Simulation summary

| Compound | Symmetry | Case | Theory | Result |
|---|---|---|---|---|
| ZnCd5O6 | R32 | - | r2SCAN meta-GGA | average volume per atom 14.7 A^3/atom |
| gamma-CsPbI3 | Pnma | -1% biaxial strain in the (001) plane | HSE06 hybrid DFT | d_max from Cs to its first coordination shell 4.341 Å; strain perpendicular to the (001) plane 0.845 % |